Calculated properties

With DFT (r2SCAN), we obtain for ScTiNi2Si2 in Pmn21 a shear modulus of 86 GPa and a Young's modulus of 218 GPa. With DFT (r2SCAN), we obtain for ZrNb2Ge2 in P4/mbm, No. 127 a shear modulus of 103 GPa and a Young's modulus of 258 GPa. Calculations on NiB in I41/amd, No. 141 with DFT-PBE yield a shear modulus of 103 GPa and a Young's modulus of 273 GPa. Calculations on PrB6 in Pm-3m, No. 221 with DFT-PBE yield a shear modulus of 114.5 GPa and a Young's modulus of 282 GPa.